When Cd2SeTe (space group C222) (P-4m2 order) is calculated with r2SCAN, the energy relative to the C222 order is 5.221 meV/atom.